First-principles data

* F₂Ra₂Te (space group I4/mmm), Sb_Te defect, site fraction 1/5: PBEsol (remark: doubtful: the cell's symmetry or starting geometry may have kept it from a lower structure) substitutional energy 2.4 eV
* CHfMoN (space group P31m), Bi_Mo defect (3-fold site), site fraction 1/9: vdW-DF-cx (remark: doubtful: it includes the strain energy of another functional's geometry) substitutional energy 2.3 eV
* cubic Laves phase GdNi₂, La_Gd defect, site fraction 1/8: r²SCAN (remark: doubtful: it includes the strain energy of another functional's geometry) substitutional energy 0.2 eV
* cubic O₃SrTi, Cu_Ti defect, site fraction 1/7: r²SCAN substitutional energy 10.2 eV